Calculated properties

Calculations on IrPd3Cu4 (space group P4/mmm) with DFT (PBEsol) yield an incompressibility of 204 GPa. With hybrid DFT (HSE06), we obtain for BaAuSn2Ge (space group I4mm) an incompressibility of 59 GPa. Calculations on GeSn2Se2Te (space group P3m1) with PET-OMAD-S (machine-learned potential) yield an incompressibility of 41 GPa. With DFT (PBEsol), we obtain for RbCsCd2As2 (space group P-3m1) an incompressibility of 28 GPa.